Calculated properties

DFT-PBE predicts that Ti2CO (space group P4/mmm) (no spin) has a rigidity modulus of 160 GPa and a Young's modulus of elasticity of 394 GPa.

r2SCAN+U+rVV10 predicts that V2SCl3 (space group C2/c) has a computed direct band gap of 0.21 eV.

DFT-r2SCAN gives CsNbBr6 (space group F-43m) a volume of 40 A^3/atom.

r2SCAN+rVV10 predicts that NbPSe3 (space group R-3) has an E_f of -0.4 eV/atom.

DFT-HSE06 gives Al2W3O12 (space group Pbcn) a net magnetization of 0.0 μB/atom.

DFT-r2SCAN predicts that CaZn2 (space group Fd-3m) has a net magnetization of 0.0 μB/atom.

a learned potential, on a structure that the potential relaxed and DFT didn't gives Li4SbO5 (space group P-1) a V_MLIP (MLIP-relaxed geometry, not DFT-relaxed) of 9.48 A^3/atom, an energy of formation ΔEf from a machine-learned interatomic potential at the geometry optimized with that potential rather than DFT of -1.991 eV/atom and a MLIP energy above competing phases (MLIP-relaxed structure, no DFT relaxation) of 40 meV atom⁻¹.

r2SCAN+rVV10 predicts that PtBrCl (space group P-1) has a volume of 25 A^3/atom.